DFT results

| Compound | Space group | System | Method | Remark | Result |
|---|---|---|---|---|---|
| InPt2Sr2 | C2/c, No. 15 | r2SCAN-relaxed structure, b < c < a | LAK + Boltzmann transport with a constant mean free path | the same calculation in r2SCAN missed its lab check; a component's sign depends on the scattering that is assumed | direction-averaged ordinary low-field Hall coefficient R_H at 295 K (negative for electrons) -1.42 ×10⁻¹⁰ m³/C |
| RhGe4 | P3121, No. 152 | crystal structure from r2SCAN | r²SCAN with spin–orbit coupling + Boltzmann transport with a constant mean free path | the same calculation in r2SCAN missed its lab check; so anisotropic that a polycrystal's value can lie far from the mean | low-field ordinary Hall constant at 295 K for a field applied along the a direction (positive if hole-like) 6.92 ×10⁻¹⁰ m³/C; 295 K low-field ordinary Hall coefficient (B along c, electrons negative, holes positive) 22.3 ×10⁻¹⁰ m³/C; direction-averaged ordinary low-field Hall coefficient R_H at 295 K (negative for electrons) 12.1 ×10⁻¹⁰ m³/C |
| Ga3Au6Sr2 | R-3c, No. 167 | crystal structure from r2SCAN | PBEsol + Boltzmann transport with a constant mean free path | the same calculation in r2SCAN missed its lab check | low-field ordinary Hall constant at 295 K for a field applied along the a direction (positive if hole-like) -7.13 ×10⁻¹⁰ m³/C; 295 K low-field ordinary Hall coefficient (B along c, electrons negative, holes positive) -3.36 ×10⁻¹⁰ m³/C; direction-averaged ordinary low-field Hall coefficient R_H at 295 K (negative for electrons) -5.88 ×10⁻¹⁰ m³/C |
| LuRh4B4 | P42/nmc | r2SCAN structure | r²SCAN with spin–orbit coupling + Boltzmann transport with a constant relaxation time | the same calculation in r2SCAN missed its lab check on Hall coefficients for a constant mean free path | low-field ordinary Hall constant at 295 K for a field applied along the a direction (positive if hole-like) -0.764 ×10⁻¹⁰ m³/C; 295 K low-field ordinary Hall coefficient (B along c, electrons negative, holes positive) -2.66 ×10⁻¹⁰ m³/C; direction-averaged ordinary low-field Hall coefficient R_H at 295 K (negative for electrons) -1.40 ×10⁻¹⁰ m³/C |
| IrLuGe | Pnma, No. 62 | structure optimized with r2SCAN, axes chosen so that c > a > b | r²SCAN + Boltzmann transport with a constant mean free path | this method missed its lab check; the mean Hall coefficient's sign depends on the scattering that is assumed; the bands' parts of the mean Hall coefficient nearly cancel, so unequal scattering could change even its sign | low-field ordinary Hall constant at 295 K for a field applied along the a direction (positive if hole-like) 7.24 ×10⁻¹⁰ m³/C; ordinary R_H (B ∥ b, B → 0, 295 K) 2.50 ×10⁻¹⁰ m³/C; 295 K low-field ordinary Hall coefficient (B along c, electrons negative, holes positive) -12.5 ×10⁻¹⁰ m³/C; direction-averaged ordinary low-field Hall coefficient R_H at 295 K (negative for electrons) -0.936 ×10⁻¹⁰ m³/C |
| NiWP | P-62m, No. 189 | crystal structure from r2SCAN | r²SCAN + Boltzmann transport with a constant relaxation time | this method missed its lab check on Hall coefficients for a constant mean free path | low-field ordinary Hall constant at 295 K for a field applied along the a direction (positive if hole-like) -9.14 ×10⁻¹⁰ m³/C; 295 K low-field ordinary Hall coefficient (B along c, electrons negative, holes positive) -9.73 ×10⁻¹⁰ m³/C; direction-averaged ordinary low-field Hall coefficient R_H at 295 K (negative for electrons) -9.33 ×10⁻¹⁰ m³/C |
| delta′-Ti2N | - | crystal structure from r2SCAN | PBEsol + Boltzmann transport with a constant relaxation time | the same calculation in r2SCAN missed its lab check on Hall coefficients for a constant mean free path; the mean Hall coefficient's sign depends on the scattering that is assumed | low-field ordinary Hall constant at 295 K for a field applied along the a direction (positive if hole-like) -0.479 ×10⁻¹⁰ m³/C; 295 K low-field ordinary Hall coefficient (B along c, electrons negative, holes positive) 0.089 ×10⁻¹⁰ m³/C; direction-averaged ordinary low-field Hall coefficient R_H at 295 K (negative for electrons) -0.290 ×10⁻¹⁰ m³/C |
| Sn2Au4K | I-4c2, No. 120 | crystal structure from r2SCAN | HSE06 + Boltzmann transport with a constant mean free path | the same calculation in r2SCAN missed its lab check | low-field ordinary Hall constant at 295 K for a field applied along the a direction (positive if hole-like) -3.30 ×10⁻¹⁰ m³/C; 295 K low-field ordinary Hall coefficient (B along c, electrons negative, holes positive) 9.28 ×10⁻¹⁰ m³/C; direction-averaged ordinary low-field Hall coefficient R_H at 295 K (negative for electrons) 0.894 ×10⁻¹⁰ m³/C |
| SnAgLu | P-62m, No. 189 | crystal structure from r2SCAN | r²SCAN + Boltzmann transport with a constant mean free path | this method missed its lab check; the bands' parts of the mean Hall coefficient nearly cancel, so unequal scattering could change even its sign; so anisotropic that a polycrystal's value can lie far from the mean | low-field ordinary Hall constant at 295 K for a field applied along the a direction (positive if hole-like) -25.3 ×10⁻¹⁰ m³/C; 295 K low-field ordinary Hall coefficient (B along c, electrons negative, holes positive) 51.7 ×10⁻¹⁰ m³/C; direction-averaged ordinary low-field Hall coefficient R_H at 295 K (negative for electrons) 0.341 ×10⁻¹⁰ m³/C |
| Cu4TlSe3 | P4/mmm, No. 123 | crystal structure from r2SCAN | LAK + Boltzmann transport with a constant relaxation time | the same calculation in r2SCAN missed its lab check on Hall coefficients for a constant mean free path; the mean Hall coefficient's sign depends on the scattering that is assumed; so anisotropic that a polycrystal's value can lie far from the mean | low-field ordinary Hall constant at 295 K for a field applied along the a direction (positive if hole-like) -2.93 ×10⁻¹⁰ m³/C; 295 K low-field ordinary Hall coefficient (B along c, electrons negative, holes positive) 3.57 ×10⁻¹⁰ m³/C; direction-averaged ordinary low-field Hall coefficient R_H at 295 K (negative for electrons) -0.761 ×10⁻¹⁰ m³/C |
| Ag5RbSe3 | P4/nbm, No. 125 | crystal structure from r2SCAN | r²SCAN with spin–orbit coupling + Boltzmann transport with a constant relaxation time | the same calculation in r2SCAN missed its lab check on Hall coefficients for a constant mean free path; its Fermi surface is small, so slight doping could change this greatly; a component's sign depends on the scattering that is assumed; so anisotropic that a polycrystal's value can lie far from the mean | low-field ordinary Hall constant at 295 K for a field applied along the a direction (positive if hole-like) -905 ×10⁻¹⁰ m³/C; 295 K low-field ordinary Hall coefficient (B along c, electrons negative, holes positive) -664 ×10⁻¹⁰ m³/C; direction-averaged ordinary low-field Hall coefficient R_H at 295 K (negative for electrons) -825 ×10⁻¹⁰ m³/C |
| Ti2GeC MAX phase | P63/mmc | r2SCAN structure | LAK + Boltzmann transport with a constant relaxation time | the same calculation in r2SCAN missed its lab check on Hall coefficients for a constant mean free path; a component's sign depends on the scattering that is assumed | low-field ordinary Hall constant at 295 K for a field applied along the a direction (positive if hole-like) -3.67 ×10⁻¹⁰ m³/C; 295 K low-field ordinary Hall coefficient (B along c, electrons negative, holes positive) -1.05 ×10⁻¹⁰ m³/C; direction-averaged ordinary low-field Hall coefficient R_H at 295 K (negative for electrons) -2.80 ×10⁻¹⁰ m³/C |
| InHg10Ba3 | Immm, No. 71 | relaxed using the r2SCAN functional, a the shortest axis and c the longest | PBEsol + Boltzmann transport with a constant relaxation time | the same calculation in r2SCAN missed its lab check on Hall coefficients for a constant mean free path; a component's sign depends on the scattering that is assumed | low-field ordinary Hall constant at 295 K for a field applied along the a direction (positive if hole-like) 1.80 ×10⁻¹⁰ m³/C; ordinary R_H (B ∥ b, B → 0, 295 K) -0.170 ×10⁻¹⁰ m³/C; 295 K low-field ordinary Hall coefficient (B along c, electrons negative, holes positive) -8.50 ×10⁻¹⁰ m³/C; direction-averaged ordinary low-field Hall coefficient R_H at 295 K (negative for electrons) -2.29 ×10⁻¹⁰ m³/C |
| In2Au2Sr | Pnma, No. 62 | structure optimized with r2SCAN, axes chosen so that c > a > b | PBEsol + Boltzmann transport with a constant mean free path | the same calculation in r2SCAN missed its lab check | low-field ordinary Hall constant at 295 K for a field applied along the a direction (positive if hole-like) 0.214 ×10⁻¹⁰ m³/C; ordinary R_H (B ∥ b, B → 0, 295 K) 2.91 ×10⁻¹⁰ m³/C; 295 K low-field ordinary Hall coefficient (B along c, electrons negative, holes positive) 1.25 ×10⁻¹⁰ m³/C; direction-averaged ordinary low-field Hall coefficient R_H at 295 K (negative for electrons) 1.46 ×10⁻¹⁰ m³/C |
| Ni2HfSi2 | I4/mmm, No. 139 | crystal structure from r2SCAN | r²SCAN + Boltzmann transport with a constant mean free path | this method missed its lab check | low-field ordinary Hall constant at 295 K for a field applied along the a direction (positive if hole-like) 1.04 ×10⁻¹⁰ m³/C; 295 K low-field ordinary Hall coefficient (B along c, electrons negative, holes positive) 0.164 ×10⁻¹⁰ m³/C; direction-averaged ordinary low-field Hall coefficient R_H at 295 K (negative for electrons) 0.747 ×10⁻¹⁰ m³/C |
| hexagonal Laves phase Ir2Mg | - | crystal structure from r2SCAN | r²SCAN with spin–orbit coupling + Boltzmann transport with a constant mean free path | the same calculation in r2SCAN missed its lab check | low-field ordinary Hall constant at 295 K for a field applied along the a direction (positive if hole-like) 0.087 ×10⁻¹⁰ m³/C; 295 K low-field ordinary Hall coefficient (B along c, electrons negative, holes positive) 4.13 ×10⁻¹⁰ m³/C; direction-averaged ordinary low-field Hall coefficient R_H at 295 K (negative for electrons) 1.43 ×10⁻¹⁰ m³/C |